First-principles data

27H-silicon carbide; r²SCAN; stiffness coefficient c11 524 GPa; stiffness coefficient c12 110 GPa; stiffness coefficient c13 51.7 GPa; stiffness coefficient c33 576 GPa; stiffness coefficient c44 174 GPa; stiffness coefficient c14 -6.3 GPa
Cu2MnSiS4 (I-42m, tetragonal); r2SCAN and PBEsol+U; stiffness coefficient c11 111 GPa; stiffness coefficient c12 75.1 GPa; stiffness coefficient c13 67.6 GPa; stiffness coefficient c33 105 GPa; stiffness coefficient c44 41.2 GPa; stiffness coefficient c66 43.7 GPa
LuYO2(O2) (Cm); r²SCAN; stiffness coefficient c46 9.0 GPa
zinc beryllium telluride (ZnBeTe2) (R3m, rhombohedral); r2SCAN+rVV10 and r2SCAN; stiffness coefficient c11 102 GPa; stiffness coefficient c12 34.2 GPa; stiffness coefficient c13 29.3 GPa; stiffness coefficient c33 116 GPa; stiffness coefficient c44 28.3 GPa; stiffness coefficient c14 -8.8 GPa